formula & space group & system & functional & remark & specific surface energy [J/m²] \\
\hline
BaPt₂GeBi & P2₁/m & (100) surface, 14.3 Å film & PET-OMAD-S (machine-learned potential) & - & 0.6 \\
YScN2 & I41/amd & (110) surface, 9.9 Å film & r2SCAN+D3(BJ)-ATM & - & 2.5 \\
Cd₂HgSSe₂ & P3m1 & (11-20) surface, 8.5 Å film & GGA-PBEsol & - & 0.3 \\
Ti₂NSb & P6₃/mmc & (11-20) surface, 8.0 Å film & BEEF-vdW & doubtful: it includes the strain energy of another functional's geometry & 1.4 \\
CaPb2Te3 & Immm & (010) surface, 6.4 Å film & r²SCAN & - & 0.2 \\
Ir₂CuZn & P4mm & (110) surface, 3.8 Å film & PET-OMAD-S (machine-learned potential) & - & 2.4 \\
YNbN₂O & Pmc2₁ & (010) surface, 12.3 Å film & HSE & - & 0.8 \\
SrPb2F6 & Immm & (001) surface, 12.4 Å film & rev-vdW-DF2 & doubtful: it includes the strain energy of another functional's geometry & 0.4 \\
RbMo₃Se₃ & P6₃/m & (0001) surface, 8.9 Å film & LDA & doubtful: it includes the strain energy of another functional's geometry & 1.0 \\
In₂GaP₂As & Cm & (010) surface, 10.2 Å film & PET-OMAD-S+D3(BJ) (machine-learned potential) & - & 0.9 \\
La₃Pd₂Sn₄ & C2/m & (010) surface, 4.7 Å film & HSE & doubtful: it includes the strain energy of another functional's geometry & 0.9 \\
V₂MoFe & Fm-3m & (110) surface, 8.3 Å film & LDA & doubtful: it includes the strain energy of another functional's geometry & 3.2 \\
B2 LiTl & - & (110) surface, 12.1 Å film & rev-vdW-DF2 & doubtful: it includes the strain energy of another functional's geometry & 0.6 \\
Al₅P₃AsSb & R3m & (11-20) surface, 6.0 Å film & r2SCAN+rVV10 & doubtful: it includes the strain energy of another functional's geometry & 1.0 \\
AuSn₃Sb & P2₁/c & (010) surface, 8.9 Å film & r²SCAN & - & 0.4 \\
MgZn₂P₂ & P-3m1 & (11-20) surface, 7.8 Å film & GGA-PBEsol & - & 0.9 \\
La₃Ag₄Sn₂Ge₂ & C2/m & (110) surface, 6.5 Å film & HSEsol & doubtful: it includes the strain energy of another functional's geometry & 1.2 \\
PdAgF4 & C2/m & (100) surface, 10.7 Å film & HSE & doubtful: it includes the strain energy of another functional's geometry & 0.0 \\
NiCu₄ & I4/mmm & (101) surface, 9.9 Å film & vdW-DF-cx & doubtful: it includes the strain energy of another functional's geometry & 2.6 \\
UBiTe & P4/nmm & (001) surface, 8.9 Å film & r²SCAN & doubtful: it includes the strain energy of another functional's geometry & 0.3 \\
CsPb2Cl5 & Immm & (100) surface, 10.8 Å film & r2SCAN+rVV10 & - & 0.3 \\
Rb₂LiCrBr₆ & P-3m1 & (10-10) surface, 18.9 Å film & GGA-PBEsol & - & 0.1 \\
Be₂HgZn₃S₆ & C2 & (100) surface, 11.1 Å film & PET-MAD-S 1.6+D3(BJ) (machine-learned potential) & - & 0.7 \\
SrMg2PtGe & I4mm & (100) surface, 8.8 Å film & r²SCAN & - & 1.1 \\